crystal  space group  case  theory  remark  result  observed
GaSbP6  R3m  -  PET-OMAD-S (machine-learned potential)  -  bulk modulus K 53 GPa  -
Zr₄TiN₅  R-3m  -  TPSS  doubtful: it includes the strain energy of another functional's geometry  formation energy from the elements -1.83 eV per atom  -
K2Pb7  P-3m1  -  DFT (PBEsol)  -  calculated bandgap energy 0.00 eV  -
wurtzite CdS(11-20) slab  -  d_slab = 8.3 Å  PBEsol+D3  -  ionisation energy 6.08 eV  CdS (P63mc): ionisation energy = 7.21 eV
BaSrBi₆  P4/mmm  -  DFT (PBEsol)  -  formation energy from the elements -0.50 eV per atom  -
In₄GaAlP₆  Cm  -  DFT (PBEsol)  doubtful: it includes the strain energy of another functional's geometry  formation energy from the elements -0.29 eV per atom  -
IrCoSi₂(010) slab  Pmc2₁  d_slab = 12.4 Å  DFT (PBE)  -  calculated bandgap energy 0.00 eV  -
Li₂HCl(10-10) slab  R-3m  d_slab = 4.8 Å  MACE-MPA-0 (machine-learned potential)  -  surface energy γ 0.35 J m⁻²  -
Li₂Ag₂Cl₃Br(11-20) slab  R3m  d_slab = 7.6 Å  revPBE+D3(BJ)  -  electron affinity 3.02 eV  -
VSnS₄  P2/m  2D sheet, 1L nanosheet  SevenNet-0 (machine-learned potential)  doubtful: it includes the strain energy of another functional's geometry  formation energy from the elements -0.58 eV per atom  -
SiGe5N8  I-4  -  revTPSS  -  electron band mass 0.24 m₀  -
CdMg2ZnS2Se2  Cmm2  -  DFT (PBEsol)  -  formation energy from the elements -0.97 eV per atom  -
HfTiSi(001) slab  Cmcm  d_slab = 6.4 Å  DFT (PBE)  -  calculated bandgap energy 0.00 eV  -
zincblende AlP  -  -  CHGNet 0.3.0 (machine-learned potential)  -  bulk modulus K 94 GPa  bulk modulus = 95 GPa
Ge₃SiO₈  Immm  neutral oxygen vacancy defect (Vac_O) (site 2 of 3), supercell size: 36 atoms  DFT (r2SCAN)  -  calculated maximum gap around the Fermi energy 3.037 eV; calculated energy gap between occupied and unoccupied states 3.037 eV  -
IrRh2Co9  P-62m  -  revPBE  -  magnetic moment 1.43 μ_B/atom  -
InGa₂As₂Sb  Cm  gallium-site germanium (Ge_Ga), (001) biaxial strain ε∥ = -1% (ordered-cell indexing), 1 of 10 sublattice sites  MACE-MPA-0 (machine-learned potential)  -  energy of substitution 1.00 eV  -
YScSiO₅  C2  neutral oxygen vacancy defect (Vac_O) (site 9 of 10), supercell size: 32 atoms  DFT (r2SCAN)  -  calculated maximum gap around the Fermi energy 2.971 eV; calculated energy gap between occupied and unoccupied states 2.971 eV  -
Ta₂TiC₃(001) slab  I4/mmm  d_slab = 13.2 Å  DFT (r2SCAN)  doubtful: it includes the strain energy of another functional's geometry  surface energy γ 1.37 J m⁻²  -
In₃GaTeSe₃  Cm  -  PBE+D3(BJ)  -  electron band mass 0.07 m₀  -
quartz (SiO₂)  P3₂21  (0001) slab, d_slab = 9.1 Å  HSE06@PBE  -  calculated bandgap energy 5.73 eV  bulk SiO2 (quartz, P3121): band gap = 9.0 eV (approximate)
CsSrCl₃(110) slab  Cmcm  d_slab = 4.1 Å  HSE06@PBE  -  ionisation energy 7.44 eV  -
MgZnO₂(110) slab  P4/mmm  d_slab = 8.5 Å  DFT (r2SCAN)  -  surface energy γ 0.95 J m⁻²  -
Ge₂BiSb₃Te₄Se₄  Cm  -  PET-OMat-S (machine-learned potential)  doubtful: the cell and its end members may not have kept one structure  excess enthalpy over a mechanical mixture of Cm Ge₂BiSb₃Te₈ and Cm Ge₂BiSb₃Se₈ 26.90 meV per atom  -